First-principles data

Calculations on K2CaZn2O4 (C2/m) with r2SCAN yield a number of 3p electrons per potassium atom in filled states of 6.0, a centroid of the occupied K 3p PDOS (E_VBM = 0) of -12.94 eV, a number of 3d electrons per zinc atom in filled states of 9.9, a centroid of the occupied Zn 3d PDOS (E_VBM = 0) of -5.11 eV, a number of 2p electrons per oxygen atom in filled states of 5.4 and a centroid of the occupied O 2p PDOS (E_VBM = 0) of -1.70 eV.
Calculations on tetragonal Au2ZnGeTe4 (I-42m, No. 121) with r2SCAN+rVV10 yield a number of 3d electrons per zinc atom in filled states of 10, a barycentre of the filled part of the Zn 3d band referenced to the Fermi energy of -7.69 eV, a number of 5d electrons per gold atom in filled states of 9.7, a barycentre of the filled part of the Au 5d band referenced to the Fermi energy of -4.27 eV, a number of 4s electrons per germanium atom in filled states of 1.5 and a barycentre of the filled part of the Ge 4s band referenced to the Fermi energy of -9.71 eV.
With r2SCAN, we obtain for tetragonal Ga5CuMo2 (P-4m2, No. 115) a number of 4d electrons per molybdenum atom in filled states of 5.6, a barycentre of the filled part of the Mo 4d band referenced to the Fermi energy of -2.23 eV, a number of 3d electrons per copper atom in filled states of 9.7, a barycentre of the filled part of the Cu 3d band referenced to the Fermi energy of -3.33 eV, a number of 4s electrons per gallium atom in filled states of 1.0 and a barycentre of the filled part of the Ga 4s band referenced to the Fermi energy of -7.03 eV.
Calculations on monoclinic C3H2Cl3N3 (P21/c, No. 14) with r2SCAN+rVV10 yield a number of 3p electrons per chlorine atom in filled states of 5.0 and a centroid of the occupied Cl 3p PDOS (E_VBM = 0) of -2.41 eV.